Hf$_{2}$MoO$_{6}$ (P$\bar{1}$, #2); r2SCAN+U; shear modulus 115 GPa; Young's modulus 297 GPa; Poisson ratio 0.29; density 9.06 g/cm³; hydrostatic bulk modulus 235 GPa; universal anisotropy index 0.83
TaPtGa (P6$_{3}$/mmc, #194); r2SCAN; states at the Fermi level 0.62 per eV per atom
MnAsS (Pmn21); r2SCAN; states at the Fermi level 0.31 per eV per atom
La$_{6}$Si$_{2}$AsI$_{3}$ (C2/m, #12); r2SCAN+rVV10; mean Bader basin volume (La) 25.5 Å³; mean Bader basin volume (Si) 36.1 Å³; mean Bader basin volume (As) 35.3 Å³; mean Bader basin volume (I) 43.5 Å³
SrB$_{2}$Se$_{4}$ (R$\bar{3}$, #148); r2SCAN+rVV10; electron density of states mass 4.7 m_e; effective density of conduction states at 300 K 2.5e+20 per cm³; distance to the next conduction band 0.00 eV; hole mass 1.8 m_e; hole density of states mass 4.3 m_e; effective density of valence states at 300 K 2.2e+20 per cm³
Y$_{5}$Cu$_{2}$Ag (I4/mcm, #140); r2SCAN; states at the Fermi level per eV per atom of its element (Y 4d) 1.20; states at the Fermi level per eV per atom of its element (Cu 3d) 0.078; states at the Fermi level per eV per atom of its element (Ag 4d) 0.063
sillenite-type Bi$_{12}$VO$_{20}$; r2SCAN+U; net magnetic moment 0.00 μB per atom
Tb$_{2}$SnS$_{5}$ (Pbam, #55); r2SCAN; hole mass (along a) 0.61 m_e; hole mass (along b) 1.6 m_e; hole mass (along c) 1.7 m_e
C$_{12}$H$_{23}$NO$_{6}$ (P1, #1); r2SCAN+rVV10; mean electron effective mass 32.00 electron masses
Y$_{6}$BiP$_{4}$ (Cmcm, #63); r2SCAN+rVV10; elastic constant (C44) 41.3 GPa; elastic constant (C55) 49.1 GPa; elastic constant (C66) 68.7 GPa
Ni$_{7}$Pt$_{5}$ (P2, #3); r2SCAN; bulk modulus 218 GPa
Mo1 O5 U1 (#54); r2SCAN+U; electrons per atom (filled shells, U 6d) 1.5; band centre from the valence band top (filled shells, U 6d) -4.49 eV; electrons per atom (filled shells, U 5f) 2.5; band centre from the valence band top (filled shells, U 5f) -2.04 eV; electrons per atom (filled shells, Mo 4d) 3.5; band centre from the valence band top (filled shells, Mo 4d) -4.70 eV
Ni$_{5}$Ga$_{2}$Si (I4/mmm, #139); r2SCAN; resistivity times mean free path along worst axis 13.6 ×10⁻¹⁶ Ω m²
TlCd3(CO3)4 (R32); r2SCAN; mean Bader basin volume (Tl) 21.1 Å³; mean Bader basin volume (Cd) 14.6 Å³; mean Bader basin volume (C) 3.2 Å³; mean Bader basin volume (O) 14.1 Å³
CaLa$_{2}$Pd$_{4}$Al$_{3}$ (P$\bar{4}$m2, #115); r2SCAN; width of hyperbolic range 0.00 eV; mean interband ε2 from 800 to 2500 nm 37
ordered Ta$_{0.5}$Nb$_{0.5}$ (Pm$\bar{3}$m, #221); r2SCAN; reflectance (450 nm) 49 %; reflectance (550 nm) 43 %; reflectance (633 nm) 50 %; reflectance (650 nm) 53 %